Simulation summary

1. Sr3As2(010) surface (space group Immm), film 8.9 angstroms in thickness: DFT (PBEsol) surface energy 0.44 J/m2